DFT (r2SCAN) predicts that Ag1 In1 Sr6 [C2/m, #12] has an electronic DOS in a window of about ±0.4 eV centered on the Fermi energy of 0.921 states/eV per atom.
DFT (LDA) gives cubic Laves phase TiCo2 an electronic DOS in a window of about ±0.4 eV centered on the Fermi energy of 1.345 states/eV per atom.